the free ion's multiplets run on B3DyMg4O10 in Cm, No. 8 finished: free-ion μ_eff of the f ion at 300 K = 10.6 μ_B